Computed values

Pb₃S₂Te (No. 164), P3m1 ordered phase, 33% dissimilar pairs by TPSS (remark: doubtful: it includes the strain energy of another functional's geometry) -> energy of formation -0.5 eV/atom
WAs2 (Pa-3) by DFT-PBEsol -> energy of formation 0.6 eV/atom
Sc₂MnAgC (No. 123) by DFT-r2SCAN -> energy of formation -0.5 eV/atom
Ti₂NbVSi₄ (No. 47) by DFT-PBEsol -> energy of formation -0.5 eV/atom
ordered Ca₀.₅Sr₀.₅S₀.₅Te₀.₅ (No. 160) by RPA@r2SCAN -> energy of formation -2.2 eV/atom
Cu2ZnSiS3Te (Cc) by DFT-PBEsol -> energy of formation -0.4 eV/atom
RhTeBr (P3m1) by vdW-DF2 -> energy of formation -0.6 eV/atom
Li2FeO4 (Cmcm) by DFT-PBEsol (remark: not the ground state) -> energy of formation -1.5 eV/atom
BaPdSi (P213) by PET-OMat-S (machine-learned potential) -> energy of formation -0.7 eV/atom
Sr₂GeS₄ (No. 11) by MACE-MPA-0 (machine-learned potential) -> energy of formation -1.4 eV/atom
FeIr₂ (No. 69) by PET-OMat-S (machine-learned potential) -> energy of formation 0.0 eV/atom
Mo₃Ge (No. 194) by DFT-r2SCAN -> energy of formation 0.0 eV/atom; vs experimental value: Mo3Ge (Pm-3n): formation enthalpy = -21 kJ/mol
Mo₂FeTe₄ (No. 2) by DFT-HSE06 -> energy of formation -0.1 eV/atom
Ba2CuP2 (Cmc21) by DFT-r2SCAN -> energy of formation -0.9 eV/atom
Cd3Y3RhCuZn (P-62c) by MACE-MPA-0 (machine-learned potential) -> energy of formation -0.5 eV/atom
Sc₂Ag (No. 139) by PET-OMat-S (machine-learned potential) -> energy of formation -0.2 eV/atom
Cu₅Fe (No. 65) by OFR2 (remark: doubtful: it includes the strain energy of another functional's geometry) -> energy of formation 0.1 eV/atom
Na2TaVS4 (P-62m) by DFT-HSE06 -> energy of formation -1.2 eV/atom
VRu₅ZrN₇ (No. 160) by r2SCAN+rVV10 (remark: doubtful: it includes the strain energy of another functional's geometry) -> energy of formation -0.1 eV/atom
RbKHgTe (No. 216) by DFT-PBEsol -> energy of formation -0.7 eV/atom
Ba₂TiO₂S₂ (No. 11) by MACE-MPA-0 (machine-learned potential) -> energy of formation -2.5 eV/atom
CuS (F-43m) by rSCAN (remark: doubtful: it includes the strain energy of another functional's geometry) -> energy of formation -0.3 eV/atom; vs experimental value: CuS (hexagonal, P63/mmc): formation enthalpy = -53 kJ/mol, or -0.275 eV/atom
TlMnOSe (No. 129) by BEEF-vdW -> energy of formation -0.6 eV/atom
Rb₂InBiCl₆ (No. 225) by PET-OMat-S (machine-learned potential) -> energy of formation -1.5 eV/atom
ScTa₂Sn₄ (No. 139) by MS-PBEl (remark: doubtful: it includes the strain energy of another functional's geometry) -> energy of formation 0.0 eV/atom
Sr₂CaBi₂ (No. 36) by DFT-r2SCAN (remark: doubtful: it relaxed to a cell whose proportions differ from the given one's by over 8%) -> energy of formation -1.1 eV/atom
Mg2Hg4Se4TeS (Cm) by DFT-HSE06 (remark: doubtful: it includes the strain energy of another functional's geometry) -> energy of formation -0.6 eV/atom
RhAg₃Pd₂ (No. 123) by MACE-MPA-0 (machine-learned potential) -> energy of formation 0.1 eV/atom
PbHg₃SSe₃ (No. 156) by PET-MAD-S 1.6+D3(BJ) (machine-learned potential) -> energy of formation -0.3 eV/atom
Nb₂Ni₃Si₄ (No. 164) by SCAN (remark: doubtful: it includes the strain energy of another functional's geometry) -> energy of formation -0.3 eV/atom
In₃AlNP₃ (No. 156) by MS-B86bl -> energy of formation -0.1 eV/atom
Ca3Nb2TiO9 (P-3m1) by DFT-r2SCAN -> energy of formation -3.1 eV/atom